The (101̄0) surface of L11-ordered AuCu (12.2-Å-thick slab) was studied in DFT-r2SCAN, where its E_surf equals 1.17 J m-2.